[PET-MAD-S 1.6 (machine-learned potential)] YSc3Al2N6 in Pm: transverse wave speed cT in a polycrystalline solid = 4.709 km s⁻¹, θD^el = 686.3 K